Calculated properties

| formula | symmetry | functional | G [GPa] | tensile modulus [GPa] | Poisson's ratio (μ) | volumetric mass density [g/cm³] | B [GPa] | AU |
|---|---|---|---|---|---|---|---|---|
| Ba5La3Te8 | R-3m | r2SCAN+rVV10 | 22.6 | 57.4 | 0.27 | 5.68 | 41.7 | 2.5 |
| Ti4VFe3 | P4/mmm | DFT-r2SCAN | 93.9 | 238 | 0.27 | 6.33 | 170 | 0.20 |
| Y4NiAg3 | P4/mmm | DFT-r2SCAN | 28.7 | 76.4 | 0.33 | 6.78 | 75.9 | 0.04 |
| Ca2ZnRhO6 | C2/m, no. 12 | DFT-r2SCAN | 48.8 | 132 | 0.35 | 4.98 | 146 | 0.63 |